Calculated properties

r²SCAN+rVV10 run on Cs2Sn2Se2S3 (P-43m) finished: density = 3.39 g/cm³, cohesive energy = 3.44 eV/atom
r²SCAN+U run on ZnNi2WO6 (R3, No. 146) finished: density = 7.28 g/cm³, energy above competing phases = 49 meV/atom
r²SCAN+U run on CrVO3 (R32, No. 155) finished: density = 5.04 g/cm³, energy above competing phases = 12 meV/atom
r²SCAN+rVV10 run on CdGa4Sb4Se (R3m, No. 160) finished: density = 5.59 g/cm³, energy above competing phases = 7 meV/atom, cohesive energy = 3.04 eV/atom
r2SCAN run on Cs2RbAg3 (P-3m1, No. 164) finished: density = 3.58 g/cm³, energy above competing phases = 184 meV/atom, cohesive energy = 1.60 eV/atom
r2SCAN run on BaZn2P2 (I4/mmm, No. 139) finished: density = 5.15 g/cm³, energy above competing phases = 25 meV/atom, cohesive energy = 3.17 eV/atom
r²SCAN+U run on Tl3VBr5 (P63/mcm, No. 193) finished: density = 6.38 g/cm³, energy above competing phases = 45 meV/atom
r2SCAN run on NaAgBr2 (P4/mmm, No. 123) finished: density = 4.83 g/cm³, energy above competing phases = 3 meV/atom, cohesive energy = 2.78 eV/atom
PBEsol run on Ac2Pt3Si (P6/mmm, No. 191) finished: density = 12.64 g/cm³, states at Fermi level = 0.60 per eV per atom
r²SCAN+U run on LiVO2 (C2/m) finished: density = 4.17 g/cm³, energy above competing phases = -46 meV/atom; vs expt.: LiVO2 (R-3m): density 4.4 g/cm³
r²SCAN+U run on BaCo2O4 (Cmc21, No. 36) finished: density = 5.01 g/cm³, energy above competing phases = 49 meV/atom
r²SCAN+rVV10 run on ordered Sn0.25Si0.75S2 (C2, No. 5) finished: density = 2.74 g/cm³, cohesive energy = 4.21 eV/atom
PBE run on Ag2HgSnSe4 (Pmn21, No. 31) finished: density = 6.07 g/cm³, energy above competing phases = -9 meV/atom, cohesive energy = 2.60 eV/atom, states at Fermi level = 0.01 per eV per atom; vs expt.: density 6.523 g/cm³ (orthorhombic, calculated from X-ray data)
r2SCAN run on Ca3GeN (Pm-3m) finished: density = 3.12 g/cm³, energy above competing phases = -21 meV/atom, cohesive energy = 3.85 eV/atom, states at Fermi level = 0.59 per eV per atom
r2SCAN run on Ag4SiO4 (I-4m2) finished: density = 5.02 g/cm³, energy above competing phases = 98 meV/atom, cohesive energy = 4.07 eV/atom
PBE run on Fe3Co4As (Im-3m, No. 229) finished: density = 8.44 g/cm³, energy above competing phases = 89 meV/atom, cohesive energy = 4.75 eV/atom, states at Fermi level = 0.76 per eV per atom
r2SCAN run on KRuF6 (R-3, No. 148) finished: density = 3.65 g/cm³, energy above competing phases = -165 meV/atom, cohesive energy = 3.94 eV/atom
r2SCAN run on KPtP (P213, No. 198) finished: density = 6.54 g/cm³, cohesive energy = 4.06 eV/atom, states at Fermi level = 0.19 per eV per atom
r2SCAN run on Dy2CuO4 (Cmce, No. 64) finished: density = 8.62 g/cm³, energy above competing phases = 8 meV/atom
PBE run on Cr5MnB4 (P4/m, No. 83) finished: density = 6.68 g/cm³, energy above competing phases = 7 meV/atom, cohesive energy = 5.39 eV/atom, states at Fermi level = 0.68 per eV per atom
PBE run on Mo9P (Cmcm, No. 63) finished: density = 9.61 g/cm³, energy above competing phases = 84 meV/atom, cohesive energy = 6.09 eV/atom, states at Fermi level = 0.68 per eV per atom
r2SCAN run on RaPd2As2 (I4/mmm, No. 139) finished: density = 8.27 g/cm³, cohesive energy = 3.83 eV/atom, states at Fermi level = 0.639 per eV per atom
r²SCAN+rVV10 run on UAsN (I4/mmm, No. 139) finished: density = 10.09 g/cm³, energy above competing phases = -6 meV/atom, cohesive energy = 5.94 eV/atom, states at Fermi level = 0.71 per eV per atom
r²SCAN+rVV10 run on Li3LaBi2 (P-3m1) finished: density = 6.60 g/cm³, energy above competing phases = -32 meV/atom, cohesive energy = 3.25 eV/atom